DFT results

formula, space group, system, theory, remark, calculated band gap [eV]
ZrSn2S2Se4, Cm, -, DFT (LDA), -, 0.2
WTlOCl4, C2/m, -, mBEEF, "doubtful: a missing or small moment may come from starting with too little spin, or none", 0.0
PbSiP2, I-42d, -, hybrid DFT (HSE06), -, 0.3
LiAgCu4Ga2S8, Amm2, +1% biaxial strain in the (010) plane, DFT (LDA), -, 0.0
CsKGe2H6, Pm, -, DFT-PBEsol, -, 2.3
C2HCl5, Pnma, at 2 GPa, LC-ωPBE, -, 12.2
YSc3InN5, Imm2, -, GW (G₀W₀@HSE06), -, 1.6
intermetallic Co7Ni3, C2/m, -, DFT (r2SCAN), -, 0.0
potassium lithium scandium bromide K2LiScBr6, P4/mbm, -, M06, -, 3.1
intermetallic CaLaGaPb, Amm2, -, hybrid DFT (HSE06), -, 0.0
intermetallic Mn4FePtPd4, P4mm, -, hybrid DFT (HSE06), not the ground state, 0.0
gallium aluminum arsenide GaAlAs2, P3m1, on the lattice of GaAlP2, GW (G₀W₀@r²SCAN), -, 1.9